DFT-PBEsol gives the (111) surface of NiSi2 [Fm-3m] (15.6 Å film) a DOS at E_F of 0.339 states/eV per atom.
DFT-PBE gives the (111) surface of W [Im-3m] (15.6 Å film) a DOS at E_F of 0.428 states/eV per atom.